Simulation summary

Crystal & System & Theory & Remark & Result \\
\hline
(V_N + 2F) defect near the interface of Al₂SiO₅ with the GaN(0001) substrate & 1.5 Å from the Al₂SiO₅/Ga-face GaN(0001) interface (interface 1), on the GaN side & r2SCAN & one site in one model; the defect moves or rebonds away from this site; not checked against measurements & energy released on binding 2 free F atoms at constant charge +1 9.21 eV; dissociation energy into 2 free F atoms, Fermi level at the CBM of GaN 9.21 eV \\
(V_N + 2F) defect near the interface of Al₂O₃ with the GaN(0001) substrate & 1.5 Å from the Al₂O₃/Ga-face GaN(0001) interface (interface 1), on the GaN side & HSE06 & one site in one model; the defect moves or rebonds away from this site; includes a wider rearrangement of the stack; a lower state of another sort isn't counted; not checked against measurements & energy to remove 2 F atoms to the free-atom limit, Fermi level at the top of the GaN valence band 5.28 eV \\